Calculated properties

[HSE06-D3(BJ)//r²SCAN+rVV10 with a ωB97M-V cluster correction] H-covered Si(110) surface, apart from the reacting sites, reaction SiH2(g) → SiH2* (addition to dangling bonds; the Si atom bridges the two sites) at two bonded surface atoms (bare Si and bare Si), lateral cell area of 1.25 nm² (remark: not checked against measurements; a structure isn't fully relaxed): reaction energy ΔE, separated reactants → product = -3.14 eV
[r²SCAN-D4//ωB97X-D3(BJ)] the gas-phase dissociative electron attachment e⁻ + GaH2(OEt) → GaH2 + OEt⁻ (remark: not checked against measurements): 0 K thermochemical threshold energy = 2.28 eV
[ωB97M-V//ωB97X-D3(BJ)] reaction SF2⁺(g) → SF(g) + F⁺(g) (remark: not checked against measurements): 0 K dissociation energy = 11.33 eV
[r²SCAN+rVV10] amorphous SiO2 of low density, reaction Si-O + H2O → Si-OH + H-O of one molecule with one Si-O bond, at one 1.63 Å bond picked for a low transition state, with the attacked Si bonded to 4 O, and the leaving O to 2 Si at an angle of 125° to the bond (remark: not checked against measurements; the glass is a bond-switching model): encounter complex energy relative to the infinitely separated molecule and glass = -0.56 eV
[r²SCAN] InGaZnO4 in a low-density amorphous state at 5.53 g/cm³, O atom (bonded to 1 In, 1 Ga and 1 Zn; 3.42 Å from the defect) at an O vacancy (charge 0; the missing O was bonded to 1 Ga and 3 Zn; nearest metals Zn at 1.7 Å, Ga at 1.8 Å, Zn at 2.2 Å, Zn at 3.3 Å and Zn at 3.5 Å) (remark: such values missed their lab check; a learned potential made the glass): ¹⁷O quadrupole coupling constant (C_Q) = 4.60 MHz, EFG asymmetry parameter η = 0.56
[r²SCAN+rVV10//rev-vdW-DF2] reaction of adsorbed AlCl with adsorbed H to form adsorbed Al and adsorbed HCl on Ru(0001) (remark: this method puts whole depositions too far uphill): ΔE_rxn (species adsorbed separately) = 2.27 eV
[ωB97M-V//ωB97X-D3(BJ)] F atom loss from gaseous TeF4 to form TeF3 (remark: not checked against measurements): ΔE_diss(0 K) = 4.33 eV
[rev-vdW-DF2//PBE0-D3(BJ)] gas-phase reaction Cu(acac)2 → Cu(acac) + acac, acac: acetylacetonate (remark: not checked against measurements): enthalpy of reaction at 298 K = 288.9 kJ/mol
[PBEsol + a wind-force scattering model] cubic Rh (Fm-3m, cubic), impurity-diffusion jump of one copper atom into a neighboring rhodium vacancy, d = 2.69 Å, Δ(x, y, z) = (0, 0.5, 0.5) in fractional coordinates (remark: the same calculation in r2SCAN missed its lab check; the calculated sign isn't robust; its sign is often wrong in transition metals): electron-wind coefficient K = Z*_wind ρ for current along the jump (negative for a push along the electron flow) = 4 μΩ cm
[r²SCAN] monoclinic GaAl7N8 (Cm, monoclinic), chromium interstitial (Cr_i), atomically ordered alloy: Bader charge on Cr for defect charge state q = +3 = 1.39 e, Bader charge on Cr for defect charge state q = +2 = 0.96 e, Bader charge on Cr for defect charge state q = +1 = 0.47 e
[RPBE] tetragonal LuNi2Ge2 (I4/mmm, tetragonal) (remark: not checked against measurements): electron-phonon interaction constant lambda = 0.465, transport electron-phonon coupling constant λ_tr along a = 0.553, c-axis transport electron–phonon coupling constant = 0.474, ω_log = 11.1 meV
[r²SCAN+rVV10] unsupported 5-cation-layer HfO2 (101) slab cleaved from the tetragonal P42/nmc phase, Miller indices referred to a 3.6 × 3.6 × 5.2 Å cell, under +3% biaxial strain, clean surfaces, symmetry-constrained (remark: not checked against measurements; keeps its phase only while its symmetry is held): cation sublattice layer spacing L1–L2 (L1 at the surface, both faces averaged) = 2.804 Å, cation sublattice layer spacing L2–L3 (L1 at the surface, both faces averaged) = 2.837 Å
[transition-state theory on ωB97M(2)//PBE0-D3(BJ)] gas-phase reaction Sn(NEtMe)4 + H2S → Sn(NEtMe)3(SH) + HNEtMe (remark: not checked against measurements; the reactants first form a complex; the barrier from the reactants' complex may be much higher): log10 k_eff (s⁻¹) per molecule at 100 Pa co-reactant pressure and 200 °C = 2.0, log10 k_eff (s⁻¹) per molecule at 100 Pa co-reactant pressure and 300 °C = 2.0, log10 k_eff (s⁻¹) per molecule at 100 Pa co-reactant pressure and 400 °C = 2.0
[rev-vdW-DF2//r²SCAN+rVV10] Ta(NtBu)(NEt2)3 adsorbed on bare Ge(100), with buckled dimers (p(2×2)), molecularly adsorbed at 0.39 per nm² (remark: the same calculation in r2SCAN+rVV10 missed its lab check): adsorption energy, defined as E(adsorbate/surface) − E(surface) − E(free adsorbate) = -1.44 eV
[r²SCAN+rVV10] 2H-MoS2 (P63/mmc) with P on 1% of the S sites (3.7×10²⁰ cm⁻³), bulk layered crystal, periodic array of neutral dopants, at the undoped r2SCAN+rVV10 lattice (remark: not checked against measurements): mean Δa/a_0 (free cell) = -0.095 %, c-axis lattice strain upon cell relaxation = -0.469 %, in-plane lattice strain (⊥ c) on relaxing the cell = 0.092 %, relative change in lattice parameter per unit dopant concentration = -2.57 Å3, computed strain-only band gap change ΔE_g on doping = -0.027 eV
[harmonic transition-state theory on optB88-vdW//rev-vdW-DF2] the reaction Ta(N(CH3)2)3(NH3)* → Ta(N(CH3)2)2(NH3)* + N(CH3)2* on N-terminated ε-TaN(10-11) (remark: the same calculation in rev-vdW-DF2 missed its lab check on barriers): log10 k_fwd (s⁻¹) at 200 °C = 8.8, log10 k_fwd (s⁻¹) at 300 °C = 9.6, log10 k_fwd (s⁻¹) at 400 °C = 10.1, log10(k_rev/s⁻¹) at 300 °C, per site at unit coverages = -0.6